Sb3GaSe2S2Te2 in Cm, no. 8 by r2SCAN+D3(BJ) (remark: doubtful: the cell and its end members may not have kept one structure) => alloy formation enthalpy from the Cm parent compounds Sb3GaSe4Te2 and Sb3GaS4Te2 14.66 meV per atom
Sb3GaSe3STe2 in Cm, no. 8 by vdW-DF-C09 => alloy formation enthalpy from the Cm parent compounds Sb3GaSe4Te2 and Sb3GaS4Te2 3.205 meV per atom